Within r²SCAN+rVV10, I6InNaSn2 (#146) is found to have an energy above the convex hull of 51 meV atom⁻¹, a cohesive energy of 2.60 eV/atom, a ρ of 4.57 g/cm3 and a heat of formation with spin-orbit effects included of -0.644 eV/atom. Se2Tb2Te (#71) was studied in r²SCAN+rVV10, where its hole effective mass along c equals 0.35 m₀, its hole effective mass along the a axis equals 0.43 m₀ and its hole mass along the b-axis equals 1.6 m₀. K3Sb2Sc (#72) was studied in r²SCAN+rVV10, where its hole effective mass along c equals 0.45 m₀ and its hole effective mass along the a axis equals 3.2 m₀. CrNaO6Si2 (#15) was studied in r²SCAN+U, where its effective electron mass at 4° to the a direction equals 2.1 m₀, its electron effective mass along b equals 2.7 m₀ and its electron effective mass at 4° from the normal to the ab plane equals 9.2 m₀. Within HSE06, BaO8P2Pu (#12) is found to have a calculated band gap of 3.06 eV. Cs2RhCl2F4 (I4/mmm) was studied in r²SCAN, where its valence-band hole effective mass within the ab plane equals 6.1 m₀ and its hole effective mass along c equals 4.4 m₀. tetragonal magnesium manganite was studied in r²SCAN+U, where its conduction-band effective mass equals 1.20 m₀. Within r²SCAN+rVV10, CsGdHgSe3 (#63) is found to have a magnetization M of 0.00 μB per atom.